Calculated properties

[r2SCAN ΔSCF on r2SCAN+rVV10 geometries] α-cristobalite SiO₂(101) with 4.9 Q³ silanols/nm², C atom (in C7H11HfN; bonded to H, 2 C and Hf; one of 5 alike) of the adsorbed product of the step O-Hf(C5H5)(NMe2)2* + H → O-Hf(C5H5)(NMe2)* + HNMe2 (earlier: HfCp(NMe2)3 binds at O-H and loses NMe2 as HNMe2), surface coverage 0.61 nm⁻² (remark: not checked against measurements; the product may have lower forms): core-level C 1s binding-energy shift (relative to C bonded to H, 2 C and Hf in gaseous HfCp(NMe2)3) = -0.29 eV
[HSE06 ΔSCF on r2SCAN+rVV10 geometries] amorphous HfO2 with 6.7 F per nm², C atom (bonded to O and 2 C, and to O of the surface) of intact adsorbed hexafluoroacetylacetone (enol), coverage 0.84 per nm² (remark: not checked against measurements; one small patch, and a learned potential made the glass; the surface is metastable, as it has a lower form; a bond of the surface opens): core-level C 1s binding-energy shift (relative to C bonded to O and 2 C in gaseous Hhfac, 1.31, 1.36 and 1.52 Å from its heavy neighbours) = -0.08 eV